According to rev-vdW-DF2, the step P(CH3)3* → P(CH3)2* + CH3* on the θ phase of CuAl2, (101) facet, Al/Cu-terminated (remark: not checked against measurements) has a ΔE_rxn (species adsorbed separately) of -0.06 eV.
At the optB88-vdW//rev-vdW-DF2 level, the reaction Al(CH3)3Cl* + RuCl3* → Al(CH3)2Cl* + Ru(CH3)Cl3* on Al/Ru-terminated RuAl(110) (remark: this method puts whole depositions too far uphill) shows a ΔE_rxn (species adsorbed separately) of -1.54 eV.
At the r2SCAN+rVV10 level, the reaction Co(C5H5)(CO)* → Co(C5H5)* + CO* (further dissociation; following CoCp(CO)2 → Co(C5H5)(CO)* + CO*; the grafted Co is bonded to four W of the surface) on bare W(110) facet (in-plane supercell area 1.13 nm²) (remark: not checked against measurements) shows a reaction energy of 0.44 eV and a ΔE to the best-site product found of 0.04 eV.
At the rev-vdW-DF2 level, SiH2I2* → SiH2I* + I* over Si-terminated CoSi2(111) in the presence of 1.3 iPr-amd per nm² (1.49 nm² cell, iPr-amd: N,N'-diisopropylacetamidinate) (remark: not checked against measurements) shows a ΔE_rxn (species adsorbed separately) of -1.35 eV.
According to rev-vdW-DF2, dissociation of adsorbed SiCH3 into adsorbed CH3 and an adsorbed Si atom on Si-terminated Mo5Si3(110) (remark: not checked against measurements) has a ΔE_rxn (species adsorbed separately) of 0.54 eV.
According to r2SCAN+rVV10//rev-vdW-DF2, the reaction SiH2I2* → SiH2I* + I* on Si-terminated tetragonal MoSi2(112) precovered with 14.5 F per nm² (1.24 nm² cell) (remark: not checked against measurements; the surface itself rearranges; an adsorbed state may be short-lived; the layer rearranges into a higher form than its reference, and a lower one may exist; the layer has a lower arrangement that the search missed; may include a further rebuilding of the surface) has a ΔE_rxn (species adsorbed separately) of -0.27 eV.
According to RPBE//rev-vdW-DF2, the reaction Ta(HN(CH3)2)(N(CH3)2)4N* → Ta(N(CH3)2)4N* + HN(CH3)2* on N-terminated ε-TaN(10-11) (remark: this method puts whole depositions too far uphill) has a ΔE_rxn (species adsorbed separately) of -2.81 eV.
According to ωB97M-V//r2SCAN+rVV10, the etch step SF4(g) → 2 F (each on 1 In) + SF2 (on 1 As) (SF4 breaking its S-F bond) on clean InAs(110) (1.57 nm² slab cell) (remark: not checked against measurements) has a reaction energy with the separated reactants as the zero of energy of -1.23 eV.
At the r2SCAN+rVV10 level, the etch step (*N)3Si(OH) + H2O(g) → (*N)2Si(OH)2 + *NH (H2O breaking the Si-N back bond, with a neighbouring group of the surface as the proton's relay) on amorphous Si3N4 substrate covered with NH2 at 4.3 per nm² and NH at 4.3 per nm² (fourfold-coordinated Si, initially 1.65 Å from O and 1.73/1.78/1.79 Å from its N neighbors, 1.73 Å bond dissociates, 1.16 nm² simulation cell) (remark: not checked against measurements; its edge-sharing tetrahedra may be unusually reactive; one patch of a glass that a learned potential made; one site of one small amorphous model; the surface is metastable, as it has a lower form) shows a product energy minus the sum of the isolated reactant energies of -0.33 eV.
At the rev-vdW-DF2 level, the reaction of Al(N(CH3)2)3* with ZrF4* to Al(N(CH3)2)3F* + ZrF3* on the Al-terminated (110) face of D023 ZrAl3 (remark: this method puts whole depositions too far uphill) shows a ΔE_rxn (species adsorbed separately) of 0.94 eV.
According to r2SCAN+rVV10//rev-vdW-DF2, the elementary step CHCCCHCO* + * → CHCCCH* + CO* on Ir(100) (remark: not checked against measurements) has a ΔE_rxn (species adsorbed separately) of -1.37 eV.
At the r2SCAN+rVV10//rev-vdW-DF2 level, the decomposition of SiClI* into SiI* and Cl* over Ni/Si-terminated NiSi(010) (lattice constants ordered b < a < c) (remark: not checked against measurements) shows a ΔE_rxn (species adsorbed separately) of -0.17 eV.
At the RPBE//rev-vdW-DF2 level, the reaction Ni(Me-amd)* → Ni(CH3NC(CH3)NCH2)* + H* on Al-terminated Ni2Al3(10-11) (Me-amd: N,N'-dimethylacetamidinate) (remark: this method puts whole depositions too far uphill) shows a ΔE_rxn (species adsorbed separately) of -0.11 eV.
According to rev-vdW-DF2, the reaction SiBrI* → SiI* + Br* on Sc/Si-terminated ScSi(010) (axes c < a < b) (remark: not checked against measurements) has a ΔE_rxn (species adsorbed separately) of -1.68 eV.
At the rev-vdW-DF2//r2SCAN+rVV10 level, the reaction H2O(g) → OH* + H* (dissociative adsorption) at two neighbouring top atoms (bare Si and bare Si) on otherwise H-covered 4H-SiC(0001) (0.98 nm² cell) (remark: not checked against measurements; its electronic state is in doubt) shows a reaction energy with the separated reactants as the zero of energy, to the product of -4.03 eV.
At the rev-vdW-DF2 level, the bond-breaking step HCOOH* → CHOH* + oxygen adatom on ruthenium (0001) with a preadsorbed CH3 density of 5.9 nm⁻² (slab cell with a surface area of 1.02 nm²) (remark: not checked against measurements; an adsorbed state may be short-lived) shows a ΔE_rxn (species adsorbed separately) of -0.16 eV.